Simulation summary

| compound | space group | system | method | remark | result | experiment |
|---|---|---|---|---|---|---|
| rhombohedral bismuth(III) selenide | - | - | PBE+D3(BJ) | - | calculated band gap 0.2 eV | band gap 0.27 eV (tetradymite, 298 K) |
| ordered Hf0.5Ti0.5N(100) slab | P4/nmm | film thickness 6.3 Å | DFT (PBE) | - | surface energy 2.6 J/m² | - |
| ordered Sn0.5Si0.5O2(010) slab | Cmmm | film thickness 9.6 Å | DFT-LDA | - | ionization energy 7.3 eV | - |
| zinc-blende aluminum nitride(110) slab | - | film thickness 7.8 Å | PBE0@PBE | - | electron affinity 2.6 eV | AlN (phase not stated): electron affinity 1.9 eV (clean surface, approximate) |
| collapsed tetragonal CaFe2As2 | I4/mmm | (101) surface, 3.7 Å film | DFT (PBEsol) | doubtful | ionization energy 4.8 eV | - |
| N1 Ti1 W1 | P3m1 | - | vdW-DF-cx | - | density of states within about 0.4 eV of the Fermi level 0.426 states/eV per atom | - |
| As1 Nb1 P1 Ta1 | Pc | - | DFT (PBEsol) | - | formation energy -0.9 eV per atom | - |
| ordered SnS1.5Se0.5 | Cm | two-dimensional (2D) nanosheet, 3 ML | optB86b-vdW | doubtful | ionization energy 6.2 eV | - |
| Mo3 Ta1 W2 | Cmm2 | - | DFT (PBEsol) | - | lattice constant a 3.160 Å; lattice constant b 4.489 Å; lattice constant c 13.38 Å; density 14.64 g/cm³; mean distance to the nearest neighbour 2.710 Å; shortest distance between two atoms 2.690 Å | - |
| Pb1 Se2 Sn1(100) slab | P4/nmm | film thickness 4.3 Å | DFT (PBE) | - | electron affinity 3.4 eV | - |
| Nb1 S4 Sc1 | P2/m | two-dimensional (2D) nanosheet, 1 layer thick | DFT (PBEsol) | doubtful: it includes the strain energy of another functional's geometry | formation energy -1.3 eV per atom | - |
| LiCd | - | (111) film, about 8 Å thick | DFT (PBE) | - | work function 4.0 eV | - |
| Au3 Cr1 | Pm-3m | - | DFT (r2SCAN) | - | magnetic moment 1.2 μB per atom | - |
| As2FeAlO6 | R3m | neutral As-on-Fe antisite, 40-atom cell, from the pure elements | DFT (PBEsol) | doubtful | formation energy 1.1 eV | - |
| SnPbS2 | P4/mmm | (110) surface, 8.8 Å film | LAK | - | ionization energy 3.6 eV | - |
| Bi3 Sb1 Se2 Te4 | Cm | - | PET-OMAD-S+D3(BJ) (machine-learned potential) | - | lowest optical phonon at the zone centre (negative if imaginary) 36.58 cm⁻¹ | - |